Computed values

formula & symmetry & system & functional & copper interstitial defect formation energy relative to the pure element, with the Fermi level at midgap [eV] \\
\hline
orthorhombic yttrium tungstate & Pbcn, No. 60 & interstitial copper & the study of a defect (r²SCAN, against HSE06's band edges) & 0.62 \\